First-principles data

When the band of the rock of CH3 bonded to Si (mixed with the antisymmetric Si-C stretch of CH3 bonded to Si; skeletal bend at Si bonded to three C and O; the 2nd highest in wavenumber of 3 such; 8 modes per cell) on SiO2(101) (α-cristobalite) terminated by 2.4 OH and 2.4 trimethylsilyloxy groups per nm² (1.6 nm² supercell) is calculated with r2SCAN+rVV10 (remark: one of several forms of this termination), the portion of the band attributable to the stated motion is 61 %.
We ran r²SCAN on the (11-20) twin grain boundary in WC-structured WC and found that its radius of the largest interstitial hole, to the nearest nucleus is 1.90 Å.